[DFT (r2SCAN)] (100)-oriented tetragonal ReZrSi surface (P4122): work function = 4.5 eV
[DFT (r2SCAN)] (112)-oriented orthorhombic Zr3P surface (Cmcm): work function = 3.8 eV
[DFT (LDA)] (221)-oriented orthorhombic Be2RuNi2Tm surface (Cmmm), no spin: work function = 4.4 eV
[DFT (r2SCAN)] (100)-oriented T2-Ta5SiB2 surface: work function = 3.6 eV
[DFT (r2SCAN)] (110)-oriented tetragonal Ga5Mn2 surface (P4/mbm): work function = 4.4 eV
[DFT (r2SCAN)] (10-10)-oriented hexagonal PtMgY surface (P-62m): work function = 3.1 eV
[DFT (r2SCAN)] (015)-oriented monoclinic W4Ta surface (C2/m): work function = 4.8 eV